We ran a mean-field microkinetic model on RPBE//rev-vdW-DF2 (worse than guessing on published processes) on Ru grown on Ru(10-15) by thermal ALD from alternating Ru(C6H6)(chd) and O3 pulses (doses: 10 Pa for 2 s then 100 Pa for 10 s, with 5 s purges, chd: 1,3-cyclohexadiene) (remark: this model missed its lab check; every site acts as a step edge in the model; the precursor already loosens a ligand as it lands; the model has no sink for the precursor's carbon, so any that stays limits growth; saturation is unsure, as dense layers rebuild the surface; self-limited growth) and found that its net Ru gain per ALD cycle at a substrate temperature of 200 °C is 7.0 atoms/nm².